DFT results

PBEsol predicts that TaSnC<sub>2</sub> [P6<sub>3</sub>mc] (at 5 GPa) has an average volume per atom of 14.6 Å3/atom. PBEsol predicts that K<sub>2</sub>AgGaH<sub>6</sub> [Fm-3m] (at 3 GPa) has a cell length a of 7.618 Å, a theoretical density of 3.933 g/cm3, a mean nearest-neighbour distance of 2.030 Å, a shortest H–neighbor distance in the first coordination shell of 1.850 Å, a largest H–ligand distance in the first coordination shell of 1.959 Å and a relative volume variation of -5.018 %. LAK predicts that hexagonal Fe<sub>3</sub>Sn (spin-paired calculation) (remark: doubtful: it includes the strain energy of another functional's geometry) has an energy relative to the ferromagnetically initialized state of 1520 meV per Fe atom. PBE predicts that Mn<sub>3</sub>FeP<sub>4</sub> [Pm] ((010) in-plane biaxial strain of +0.75%) has a largest Fe–ligand distance in the first coordination shell of 2.371 Å and an out-of-plane strain normal to (010) of -0.851 %.